First-principles data

| compound | case | functional | remark | ΔE‡ (from the adsorbed state) [eV] | saddle-point energy relative to the separated reactants [eV] | energy barrier of the reverse surface reaction, from adsorbed products [eV] | E<sub>a</sub>,overall incl. desorption (largest energy increase from any state to a later one) [eV] |
|---|---|---|---|---|---|---|---|
| hydroxylated α-cristobalite SiO<sub>2</sub>(101) with 4.9 single silanols per nm² | reaction O-Sb(OEt)2* + H2O + H2O → O-Sb(OH)(OEt)* + EtOH + H2O (co-reactant's ligand exchange; following O-H* + Sb(OEt)3 → O-Sb(OEt)2* + EtOH; the grafted Sb is bonded to one O of the surface), surface supercell of 1.63 nm² | rev-vdW-DF2//r2SCAN+rVV10 | r2SCAN+rVV10 missed its lab check on barriers | 0.76 | -0.52 | 0.07 | 1.53 |